Simulation summary

According to a mean-field microkinetic model on RPBE//rev-vdW-DF2 (worse than guessing on published processes), the ZrI4-then-SiH2Cl2 thermal ALD process for ZrSi2 on Si-terminated ZrSi2(021) (axes c < a < b) (doses: 10 Pa for 2 s then 100 Pa for 10 s, with 5 s purges) (remark: this model missed its lab check; some by-products' volatility is assumed; no growth of ZrSi2; that may be false, as this functional puts deposition too far uphill) has a net Si deposition per ALD cycle at 400 °C of 0.00 atoms/nm² and a net Zr deposition per ALD cycle at 400 °C of 0.00 atoms/nm².